Calculated properties

According to r2SCAN meta-GGA, AcUPu₂O₈ (space group Pmmm) has a magnetic moment of 0.8 μB/atom.